First-principles data

Within r²SCAN, Ge incorporated on the As sublattice (next to 3 Hf and 3 Y) in Y5Hf3As8 in R-3m (substitution level 1/16) is found to have a substitutional energy of 1.03 eV.
A sheet of WMoS3Se was studied in GGA-PBEsol (remark: doubtful), where its conduction band minimum below the vacuum level equals 3.79 eV.
The (001) surface of HfNi2Te3 in C2/m (21.3 Å film) was studied in LDA, where its vacuum work function equals 4.73 eV.
Within GGA-PBEsol, a (110) slab of TiTa4Mo5 in P4/mmm (9.0 Å thick) is found to have a vacuum work function of 4.69 eV.
PdNi3 in R-3m was studied in EAM (force field), where its average volume per atom equals 12.1 Å³/atom.
Within GGA-PBEsol, a (100) film of IrSn4 (ca. 13 Å thick, outermost tin exchanged for germanium) is found to have a density of electronic states g(E) within roughly 0.2 eV on either side of the Fermi level of 0.455 states/eV per atom.
Ag2GeS2Se in Cmc21 was studied in GGA-PBEsol, where its E_f equals -0.21 eV/atom.
Within PBEsol+DMFT, MnV3Cr3Ru in Pmmm is found to have a calculated band-gap energy of 0.00 eV.
Within GGA-PBEsol, V5Mo3 in P4/mmm is found to have a minimum optical phonon frequency ω_min at the Γ point (imaginary modes negative) of 36.64 1/cm.
W substituting for Zr in Y3Zr2N4 in P-3m1 (1 in 8) was studied in r²SCAN, where its density of electronic states g(E) within roughly 0.4 eV on either side of the Fermi level equals 0.372 states/eV per atom.
Within GGA-PBEsol, a (001) slab of Fe8Al2Si in C2/m (5.3 Å thick) is found to have a vacuum work function of 3.98 eV.
P incorporated on the Se sublattice (site 2 of 3) in In4S3Se3 in Cm (substitution level 1/9) was studied in HISS, where its calculated HOMO-LUMO energy gap ΔEHL equals 1.617 eV, its cell spin magnetic moment equals 1 μB and its maximum site-projected spin moment equals 0.576 μB.
Within GGA-PBEsol, PbBiPO5 in P-1 is found to have an E_f of -1.83 eV/atom.
Ta6Mo5Co in Immm was studied in MACE-MPA-0 (machine-learned potential), where its average volume per atom equals 16.5 Å³/atom.
Within PET-OMat-S (machine-learned potential), the (001) surface of CaLa4N4 in I4/m (7.9 Å film) is found to have a γ_surf of 0.46 J/m².
Within vdW-DF, Ga substituting for Zn in LaIrZn in P31m (1 in 9) is found to have a density of electronic states g(E) within roughly 0.4 eV on either side of the Fermi level of 0.511 states/eV per atom.
Within BEEF-vdW, L12 Ni3Ge (remark: doubtful: it includes the strain energy of another functional's geometry) is found to have an E_f of -0.26 eV/atom. Experimentally, it has a formation enthalpy of -117 kJ/mol.
Within r²SCAN, the (100) surface of Ti4TaN4 in I4/m (13.3 Å film) is found to have a density of electronic states g(E) within roughly 0.2 eV on either side of the Fermi level of 0.464 states/eV per atom.
Within HISS+SOC, the (010) surface of Ga4P3Sb in Cm (5.9 Å film) is found to have a conduction band minimum below the vacuum level of 4.75 eV.
C incorporated on the N sublattice (next to 3 Hf, 2 N and 3 Ti) in HfZrTiN3 in P-6m2 (substitution level 1/24) was studied in HSE12s, where its density of electronic states g(E) within roughly 0.4 eV on either side of the Fermi level equals 0.223 states/eV per atom.
Within GGA-PBEsol, Au substituting for Cu (4-fold site) in Ca2MgCu3As4 in P-4m2 (1 in 12) is found to have a substitutional energy of -0.27 eV.
Within r²SCAN, a (100) slab of ScGeO in P4/nmm (7.4 Å thick) is found to have a ⟨dNN⟩ of 2.165 angstrom, a slab thickness between the outermost nuclei of 5.691 angstrom and a shortest interatomic distance d_min of 2.008 angstrom.
Neutral interstitial O in Ca2Au4AgAl3 in P-4m2 (30-atom simulation cell) was studied in r2SCAN+rVV10, where its density of electronic states g(E) within roughly 0.4 eV on either side of the Fermi level equals 0.375 states/eV per atom.
Within HSE, a neutral vacant O site (3-fold site) in La4Zr3O12 in R-3 (38-atom supercell, elemental reference states) (remark: doubtful: it includes the strain energy of another functional's geometry) is found to have a defect formation enthalpy ΔHf of 6.38 eV.
Within GGA-PBEsol, a neutral In self-interstitial in La3Rh2In3 in P31m (24-atom supercell, elemental reference states) is found to have a defect formation enthalpy ΔHf of -0.39 eV.
SnGe in P21 was studied in SOGGA (remark: doubtful: it includes the strain energy of another functional's geometry), where its E_f equals 0.07 eV/atom.
Within r²SCAN, Hg incorporated on the In sublattice in Gd3InO6 in Cmc21 (substitution level 1/4) is found to have a calculated largest eigenvalue gap in the neighborhood of the Fermi level of 2.493 eV and a calculated HOMO-LUMO energy gap ΔEHL of 0.000 eV.
Ge2N2S in Cmc21 was studied in LDA, where its calculated band-gap energy equals 2.47 eV.
Within MACE-MPA-0 (machine-learned potential), neutral interstitial H in Cs2BaSn2Te4 in C2/m (27-atom supercell, elemental reference states) is found to have a defect formation enthalpy ΔHf of 0.46 eV.
La incorporated on the Sr sublattice in SrAuAg in Pnma (substitution level 1/8) was studied in MACE-MPA-0 (machine-learned potential), where its substitutional energy equals -0.09 eV.
Au2Ag7 in P-31m was studied in EAM (force field), where its stiffness matrix element C44 equals 27.41 GPa and its Poisson's ratio (Voigt–Reuss–Hill average) equals 0.367.
Within HSE, a (110) slab of MnAgAl2 in P4/mmm (9.8 Å thick) is found to have a calculated band-gap energy of 0.00 eV.